At the r²SCAN+U+rVV10 level, MgV₂F₁₂ in P2₁ shows a formation energy of -3.01 eV atom⁻¹.
At the r2SCAN meta-GGA level, Sc₂Mn₃Ge in Ama2 shows a formation energy of -0.37 eV atom⁻¹.
According to r2SCAN meta-GGA, Mg2Ga4O2S5Cl2 in P-3m1 has a formation energy of -1.44 eV atom⁻¹.
At the r2SCAN meta-GGA level, CaRh2P in Cmcm shows a formation energy of -0.95 eV atom⁻¹.
According to r²SCAN+rVV10, Fe2AlN3 in P3m1 has a formation energy of -0.64 eV atom⁻¹.
According to r2SCAN meta-GGA, Mg₂Pt₁₃Ag₅ in R3̄m has a formation energy of -0.27 eV atom⁻¹.
At the r2SCAN meta-GGA level, Li₃HgZn₂In₃S₉ in Cm shows a formation energy of -0.95 eV atom⁻¹.
According to r2SCAN meta-GGA, LiAlSi₂As₄ in I4̄ has a formation energy of -0.36 eV atom⁻¹.
At the BEEF-vdW level, ErScNi in Pm shows a formation energy of -0.34 eV atom⁻¹.
At the r²SCAN+rVV10 level, Ba₃Pt₂Bi₇ in P2/m shows a formation energy of -0.66 eV atom⁻¹.
According to r2SCAN meta-GGA, Lu₂ScSiC in Cmcm has a formation energy of -0.67 eV atom⁻¹.
According to revTPSS, TcIrAl3 in I4mm has a formation energy of -0.58 eV atom⁻¹.